At the DFT (r2SCAN) level, GaN:Mg,Sn (4.17 and 4.17 cat%, respectively), layered hexagonal structure with the layers fixed flat (zero external stress, random alloy modelled by one Ga₄₄Mg₂Sn₂N₄₈ SQS) (remark: not checked against measurements) shows a total energy relative to the wurtzite structure of 456.3 meV per formula unit.

At the HSE06 ΔSCF level, an O atom (bonded to 2 Zr at 2.08 to 2.41 Å and 2 Hf at 2.16 to 2.30 Å; 2.3 Å from the defect's centre; 5.2 Å into the orthorhombic Hf0.5Zr0.5O2 from the interface) at an O vacancy (charge +2; 4.5 Å into the orthorhombic Hf0.5Zr0.5O2 from the interface) in a stack of orthorhombic Hf₀.₅Zr₀.₅O₂(100) film on an amorphous SiO₂ substrate (remark: atoms' shifts narrowly missed their lab check; one small model of the interface; the alloy is an ordered stand-in; includes a wider rearrangement of the stack) shows a ΔE_B(O 1s) relative to the mean defect-free o-Hf₀.₅Zr₀.₅O₂ line of 0.88 eV.

According to r2SCAN+rVV10, one Ne atom in amorphous-phase ZnSnO₃ (at the bottleneck of one simulation cell, centered 1.04 Å from the nearest atom of the unperturbed glass, shortest guest–host contact Ne···Zn 2.11 Å) (remark: not checked against measurements; a learned potential made the glass; bonds of the glass change; the gas only turns or shifts at the saddle) has a permeation barrier (highest point on the lowest-barrier path through the glass, relative to the free gas) of 1.98 eV, an E_TS − E_min for diffusion (TS: highest point of the easiest path through the glass, min: lowest-energy site) of 1.52 eV and a zero-point energy (ZPE) correction to the energy barrier for permeation of 0.03 eV.

According to rev-vdW-DF2, the band of the N-C stretch of CH3 bonded to N (mixed with the N-C stretch of CH2 bonded to C and N; C-C stretch of CH3 bonded to C; the higher in wavenumber of 2 such; one mode per cell) at the reacting site after the step O-H* + Hf(NEtMe)4 → O-Hf(NEtMe)3* + HNEtMe on Si(100)-(2×1) surface made up of H–Si–Si–OH dimers with all OH groups on one side of the row (1.2 nm² per periodic cell) (remark: the product may have lower forms) has an average length of the bonds undergoing the stretching vibration of 1.460 Å.

At the r2SCAN+rVV10 level, the reaction O-Ta(NMe2)4* → O-Ta(NMe2)2(NMeCH2)* + HNMe2 (hydrogen transfer between ligands; following O-H* + Ta(NMe2)5 → O-Ta(NMe2)4* + HNMe2; the grafted Ta is bonded to one O of the surface) on hydroxylated α-cristobalite SiO₂(101) (single silanols, 4.9 OH/nm²) (A_cell = 1.63 nm²) shows a length of the new tantalum–carbon bond in the reaction product of 2.17 Å.

According to hybrid DFT (HSE06), a Ta dopant on a Hf site paired with a La dopant on a Hf site in ferroelectric orthorhombic hafnium dioxide (charge -1, spin 1/2, about C1 symmetry, nucleus: Hf with 7 O at 2.04 to 2.24 Å, 3.51 Å from the atom with the most spin) (remark: hardly checked against measurements for such a metal; the electron may be partly the host's own; the isotropic part lacks core polarization) has a smallest-magnitude principal value of the ¹⁷⁷Hf hyperfine tensor of 17.7 MHz, an intermediate-magnitude principal value of the ¹⁷⁷Hf hyperfine tensor of 18.4 MHz and a ¹⁷⁷Hf A-tensor eigenvalue of largest magnitude of 20.2 MHz.

According to DD-r2SCAN, a N dopant on an O site paired with a La dopant on a Hf site in ordered Hf₀.₅Zr₀.₅O₂ in Pc, #7 (ordered phase of the alloy, minimum-energy defect configuration at each q) (remark: not checked against measurements) has a relaxation volume in charge state 0 of 14.5 Å3, a slope of the defect formation energy versus biaxial strain in the (001) plane (tensile positive) for charge state 0 of -196 meV/% and a ∂E_form/∂ε for [100] uniaxial loading with free lateral relaxation, tensile strain positive, charge 0 of -97 meV/%.

According to r2SCAN with semicore states, an In atom (bonded to 5 O at 2.04 to 2.19 Å) in amorphous In-Ga-Zn oxide (In:Ga:Zn = 10:1:1) (defect-free, quenched sample 7) (remark: such values missed their lab check, which had only other elements; a learned potential made the glass) has a nuclear quadrupole interaction constant C_Q(¹¹⁵In) of 314 MHz.

At the detailed balance with unit sticking on RPBE//rev-vdW-DF2 level, Ru(tmm)(CO)3 adsorbed on Al/Ru-terminated RuAl(110) (tmm: trimethylenemethane) (remark: the same calculation in rev-vdW-DF2 missed its lab check on binding energies; a pose with a barely broken bond is lower; some starts fell apart, so it may be short-lived) shows a log10 of the desorption rate constant in s⁻¹ at 200 °C of 9.4, a log10 of the desorption rate constant in s⁻¹ at 300 °C of 11.1 and a log10 of the desorption rate constant in s⁻¹ at 400 °C of 12.2.

According to DFT (r2SCAN), t-phase Hf₀.₇₅Zr₀.₂₅O₂ (P42/nmc) with 6.25% Al (cation-site basis) and 1.56% compensating O vacancies (O-site basis) (zero external stress, random alloy modelled by one Hf₂₃Zr₇Al₂O₆₃ SQS) (remark: not checked against measurements; the tetragonal cell is distorted, and is tetragonal only on average; the cell is held, and may deform if free) has a tr(ε_∞)/3 of 4.68.

At the r2SCAN molecular dynamics level, the recoil ejection of P from the surface of bare InP(110) (kick 50° from the outward normal at a random open azimuth to the P atom, which has 3 P-In bonds to the surface and lies 0.01 Å below the highest atom, 1.47 nm² cell at 0 K, one trajectory after a recoil of 6.967 eV) shows an upward displacement of the P atom at 127.93 fs of 3.53 Å.

According to HISS, an O vacancy with added 2 F near the interface of amorphous Al2O3 on amorphous InGaZn4O7 (0.2 Å into the amorphous Al2O3 from interface 1) (remark: one site in one model; a metastable level in HSE06; involves a charge at which the stack's own anions bond to each other; the same calculation in HSE06 missed its lab check) has an ε(+2/+1) − E_VBM, a-InGaZn₄O₇ of 1.13 eV.